First-principles data

Crystal & Functional & Remark & Result \\
\hline
amorphous Hf51W23La17Al9 oxide & r²SCAN & a learned potential made the glass & total dielectric constant (electronic + ionic) 17.2 \\
a-Al2O3-SiO2-La2O3 (molar ratio 35.7:57.1:7.1) & r²SCAN & a learned potential made the glass & formation energy -3.098 eV per atom \\